Calculations on the gas-phase silylation MoO2F2 + SiHCl3 → MoO2(SiCl3)F + HF with transition-state theory with Eckart tunneling on PW6B95-D3(BJ)//ωB97X-D3(BJ) (remark: not checked against measurements) yield a log₁₀[k_∞(100 °C)/(cm³ molec⁻¹ s⁻¹)] of -39.4, a log₁₀[k_∞(200 °C)/(cm³ molec⁻¹ s⁻¹)] of -34.2, a log₁₀[k_∞(300 °C)/(cm³ molec⁻¹ s⁻¹)] of -30.8 and a log₁₀[k_∞(400 °C)/(cm³ molec⁻¹ s⁻¹)] of -28.3.
With PW6B95-D3(BJ)//ωB97X-D3(BJ), we obtain for the gas-phase reaction CH3C(O)OH + Si(OH)(OSiH3)3 → H2O + Si(OSiH3)3(OC(O)(CH3)) (second reactant: a molecular model of a lone silanol; surface modeled: silica) (remark: not checked against measurements) a Δ‡H at 298 K (singlet PES, referenced to separated reactants) of 22.1 kJ/mol.
With DFT (r2SCAN), we obtain for molecular O₂ at an interstitial site in a-In-Ga-O (In:Ga atomic ratio 1:5) (charge 0, as a triplet O2 molecule, with O bonded to no metal, and O bonded to Ga at 2.34 Å) (remark: a learned potential made the glass) an internuclear separation of the bonded O–O pair of 1.216 angstrom, a highest harmonic wavenumber of the defect with the host atoms frozen of 1479 cm-1 and a mean q_Bader of that O of -0.10 e.
With DD-RSH-CAM, we obtain for La on Al's site in wurtzite AlN (space group P63mc) (remark: less sure for a partly filled d or f shell) a (+2/+1) level relative to the valence band maximum of 0.52 eV, a (+2/+1) level's depth below the conduction band minimum of 5.88 eV, a (+1/0) level relative to the valence band maximum of 1.21 eV and a (+1/0) level's depth below the conduction band minimum of 5.19 eV.